[DFT-PBE] monoclinic AlGa (C2/m): N(E) within ~0.4 eV of EF = 0.396 states/eV per atom
[r2SCAN+D3(BJ)] TiPt3SSe7 (Pm), Cl substituting for Se (site 2 of 7), 1 in 14 (remark: doubtful): N(E) within ~0.4 eV of EF = 0.222 states/eV per atom
[DFT-PBEsol] rhombohedral CGeSn2 (R3m), Nb(Sn) center (3-fold site), 1 of 14 replaced: N(E) within ~0.4 eV of EF = 0.337 states/eV per atom
[DFT-PBEsol] Ga4As3N (P-43m), Ge substituting for As, 1 in 12: N(E) within ~0.4 eV of EF = 0.174 states/eV per atom